{"compound": "ordered W0.5Mo0.5O3", "space_group": "No. 25", "method": "PBEsol", "longest Mo bond length in the first coordination shell [Å]": 1.900}
{"compound": "C4HfMoTi2", "space_group": "No. 10", "system": "uniaxial strain ∥ [001]: +2.4%", "method": "PBE", "longest Mo bond length in the first coordination shell [Å]": 2.226, "average strain perpendicular to the loading direction [%]": -0.493}
{"compound": "MoReS2Te2", "space_group": "No. 44", "system": "(001)-plane biaxial strain: +2%", "method": "PBEsol", "longest Mo bond length in the first coordination shell [Å]": 2.343, "strain perpendicular to the (001) plane [%]": -2.844}
{"compound": "MoNb3Se8", "space_group": "No. 25", "system": "(010)-plane biaxial strain: +1.5%", "method": "rev-vdW-DF2", "longest Mo bond length in the first coordination shell [Å]": 2.573, "strain perpendicular to the (010) plane [%]": -0.841}
{"compound": "AgMo", "space_group": "No. 65", "system": "uniaxial strain ∥ [001]: +2%", "method": "PBE", "longest Mo bond length in the first coordination shell [Å]": 3.289, "average strain perpendicular to the loading direction [%]": -0.561}
{"compound": "ordered Zr0.25Ti0.75MoSi2", "space_group": "No. 5", "system": "uniaxial strain ∥ [100]: -1.5%", "method": "PBEsol", "longest Mo bond length in the first coordination shell [Å]": 2.982, "average strain perpendicular to the loading direction [%]": 0.580}
{"compound": "As2I2MoTa", "space_group": "No. 8", "system": "uniaxial strain ∥ [010]: -2%", "method": "PBE+D3(BJ)", "longest Mo bond length in the first coordination shell [Å]": 2.780, "average strain perpendicular to the loading direction [%]": 0.341}
{"compound": "ordered W0.5Mo0.5S0.5TeSe0.5", "space_group": "No. 31", "system": "(010)-plane biaxial strain: +1.2%", "method": "PBE+D3(BJ)", "longest Mo bond length in the first coordination shell [Å]": 2.726, "strain perpendicular to the (010) plane [%]": -0.543}